{"compound": "RaU2O7", "space_group": "I41/amd", "method": "r2SCAN shifted to the HSE06 gap with spin–orbit coupling", "no(589 nm)": 2.17, "refractive index for 589 nm light polarised parallel to the c-axis": 1.90}
{"compound": "Dy3BiO7", "space_group": "Cmcm", "method": "r2SCAN shifted to the HSE06 gap", "index of refraction along a at a wavelength of 589 nm": 2.17, "index of refraction for b-polarized light (589 nm)": 2.13, "refractive index for 589 nm light polarised parallel to the c-axis": 2.09}
{"compound": "RaPbTeO6", "space_group": "P312", "method": "r2SCAN shifted to the HSE06 gap", "no(589 nm)": 1.96, "refractive index for 589 nm light polarised parallel to the c-axis": 1.88}
{"compound": "NiPd2O2(SeO4)", "space_group": "C2/c", "method": "r2SCAN+U shifted to the HSE06 gap", "589 nm refractive index for polarization 24° off the c-axis": 4.62, "index of refraction for b-polarized light (589 nm)": 3.61, "refractive index at 589 nm for light polarized at 40° to a": 3.55}